* triclinic F₂O₆S₄Se₂ (space group P1̄, no. 2): derived from the Bethe-Salpeter equation (on r2SCAN's bands) and from G0W0 with the Bethe-Salpeter equation (from r2SCAN) singlet–triplet splitting relative to the singlet energy 40 %
* triclinic F₆GeO₁₈S₆Se₂Te₂ (space group P1̄, no. 2): derived from the Bethe-Salpeter equation (on r2SCAN's bands) and from G0W0 with the Bethe-Salpeter equation (from r2SCAN) singlet–triplet splitting relative to the singlet energy 69 %